Calculated properties

* Pd3Cu (space group P6_3/mmc, no. 194): LDA theoretical E_gap 0.00 eV
* Sc2BiO2 (space group I4/mmm, no. 139): HSE theoretical E_gap 0.00 eV
* 4H-zinc(II) sulfide: PBE0 theoretical largest spacing between adjacent energy levels near the Fermi level 4.107 eV, theoretical E_LUMO − E_HOMO 4.107 eV [observed: band gap = 3.85 eV (4H)]
* YScCu (space group P31m, no. 157): GGA-PBEsol electronic density of states near the Fermi level (within about 0.4 eV) 0.868 states/eV per atom
* ScAu, film, in (110) orientation,, ca. 14 Å thick, outermost scandium exchanged for titanium: GGA-PBEsol vacuum work function 4.13 eV
* CoPdNi (space group C2/m, no. 12), (1 0 0)-oriented surface, 10.6 Å thick: r²SCAN theoretical E_gap 0.00 eV
* Sr3Ga3Ge2TaO14 (space group P321, no. 150), neutral Sr vacancy defect, vs. pure elements, 46 atoms/cell: r2SCAN+D3(BJ)-ATM formation enthalpy 11.56 eV
* BaSr3Cu2As2O2 (space group Pm): r²SCAN mean atomic volume 22.1 Å^3/atom
* Ba2Au6AgZn (space group C2/m, no. 12), (0 1 0)-oriented surface, 13.8 Å thick: GGA-PBEsol surface energy per unit area 0.66 J m⁻²
* ScFeAl2 (space group P4/mmm, no. 123): HSE theoretical E_gap 0.00 eV
* Hf6GaSb2 (space group P-62m, no. 189): GGA-PBEsol electronic density of states near the Fermi level (within about 0.4 eV) 0.389 states/eV per atom
* Sr3Ni3Ga4 (space group R3m, no. 160): GGA-PBEsol lowest zone-center optical phonon frequency (negative if imaginary) 80.10 cm-1